{"formula": "RbTlCuCl5", "sg": "No. 15", "xc": "HSE06", "calculated E_g (direct) [eV]": 0.88, "calculated band gap with SOC [eV]": 0.81, "calculated smallest direct gap including spin–orbit coupling (SOC) [eV]": 0.88}
{"formula": "Ba3CrTa2O9", "sg": "No. 12", "xc": "r²SCAN+U", "net magnetic moment μ [μB per atom]": 0.00}
{"formula": "Mg2Ti", "sg": "No. 164", "xc": "r2SCAN", "remark": "With all its spins parallel, the crystal lies 1.0 meV per spin above this order in r2SCAN, which is far less than in the model. So its spins don't follow the model, and none of these values can be relied on", "average spin moment per Ti atom including induced moments [μB]": 0.40}
{"formula": "Zr4Ti", "sg": "Ibam", "xc": "r2SCAN", "density of states at the Fermi energy [per eV per atom]": 1.04}
{"formula": "CuNi(SO4)2", "sg": "P21/c", "xc": "r²SCAN+U", "largest sphere-integrated spin magnetisation [μB]": 1.73, "average spin splitting within 1 eV below the valence band maximum [eV]": 0.028, "splitting between spin-up and spin-down bands averaged over the bottom 1 eV of empty states [eV]": 0.002, "total energy of the lowest non-AM ordering minus that of the lowest AM ordering [meV per magnetic atom]": 2.2}
{"formula": "Rb2AuGaH6", "sg": "No. 8", "xc": "r2SCAN", "gallium 4p occupation number per atom": 2.2, "barycentre of the filled part of the Ga 4p band referenced to the valence band edge E_v [eV]": -1.62, "hydrogen 1s occupation number per atom": 1.2, "barycentre of the filled part of the H 1s band referenced to the valence band edge E_v [eV]": -2.09}
{"formula": "C14H16Cl2N2O6", "sg": "No. 2", "xc": "r²SCAN+rVV10", "hole effective mass at 9° from the normal to the bc plane [m0]": 3.0, "effective hole mass along a direction 8 degrees from the crystallographic b axis [m0]": 14}
{"formula": "Sr2Ag5Al5", "sg": "Amm2", "xc": "r2SCAN", "elastic stiffness C44 [GPa]": 28.0, "elastic stiffness C55 [GPa]": 47.3, "elastic stiffness C66 [GPa]": 36.1}
{"formula": "Li2CaSnF8", "sg": "No. 82", "xc": "r2SCAN", "E_f [eV per atom]": -3.26}
{"formula": "TaCuGe", "sg": "No. 62", "xc": "r2SCAN", "nearest-neighbour bond length d(Cu–Ge) [Å]": 2.38, "nearest-neighbour bond length d(Ta–Ge) [Å]": 2.68}
{"formula": "Pt5CdP", "sg": "No. 123", "xc": "r2SCAN", "platinum 5d occupation number per atom": 9.0, "occupied Pt 5d band center relative to the Fermi level [eV]": -3.17, "cadmium 4d occupation number per atom": 10, "occupied Cd 4d band center relative to the Fermi level [eV]": -8.61, "phosphorus 3p occupation number per atom": 3.5, "occupied P 3p band center relative to the Fermi level [eV]": -6.12}
{"formula": "YMg2Au8", "sg": "No. 12", "xc": "r2SCAN", "reflectance at 450 nm [%]": 59, "reflectance at 550 nm [%]": 70, "reflectance at 633 nm [%]": 71, "reflectance at 650 nm [%]": 71}